Formula  Case  Method  Remark  Breaking Ti-Cl bond distance at the TS [Å]  abs(ν$_{imag}$) at the TS, rigid slab [cm⁻¹]  Bader charge on the adsorbate in the transition state (net) [e]  ΔE$_{ZPE}$‡ for the forward reaction [eV]
reaction TiCpCl3* → TiCpCl2* + Cl* on Si-terminated C54-TiSi2(111) precovered with 17.6 Ti per nm²  slab area 1.36 × 10⁻¹⁴ cm² per cell  rev-vdW-DF2  -  3.48  19  -2.11  -0.04
reaction Ti(N(CH3)2)2Cl2* → Ti(N(CH3)2)2Cl* + Cl* on Al-terminated γ-TiAl(110) precovered with 5.8 C2H5 per nm²  slab area 1.37 × 10⁻¹⁴ cm² per cell  rev-vdW-DF2  the barrier may be too high, as the path starts above the reactants' lowest state; the surface itself rearranges; the program warned about an electronic state; the layer rearranges into a higher form than its reference, and a lower one may exist; may include a further rebuilding of the surface  3.35  33  -0.26  0.02